Compound	Symmetry	Functional	Result
ZnCuRh2	P4/mmm, tetragonal	DFT-r2SCAN	width of the hyperbolic frequency range 0.00 eV; mean ε2 over 800–2500 nm (interband only, no Drude term) 36
Al2MnCoBa2F14	C2/c, monoclinic	r2SCAN+U	compression modulus 77 GPa
CoSO4·H2O	C2/c	r2SCAN+U	average Bader volume per Co atom 9.2 Å^3; average Bader volume per H atom 1.6 Å^3; average Bader volume per S atom 3.4 Å^3; average Bader volume per O atom 14.6 Å^3
YAuTe2	Imm2	DFT-HSE06	calculated E_gap with SO coupling 0.00 eV
Li2AlO(BO3)	P21/c	DFT-r2SCAN	a-axis hole mass m_h,a 4.9 mₑ; hole effective mass along b 5.6 mₑ
ZnHf2C	R3m, rhombohedral	DFT-r2SCAN	Re ε_r at 633 nm wavelength -4.1; imaginary part of the dielectric constant at a wavelength of 633 nm 14
Sn3NiLa4	Pmm2, orthorhombic	DFT-r2SCAN	Drude plasma energy ħΩ_p 2.02 eV; r.m.s. Fermi speed 2.51 ×10⁵ m/s; ρλ 32.6 ×10⁻¹⁶ Ω m²; lowest Drude plasma frequency 1.35 eV; plasma frequency along the direction where it is highest 2.78 eV; electrical resistivity times electron mean free path (ρ·λ) for transport along the best axis 18.1 ×10⁻¹⁶ Ω m²
AuCu2Pt	P4/mmm, tetragonal	DFT-r2SCAN	mean ε2 over 800–2500 nm (interband only, no Drude term) 28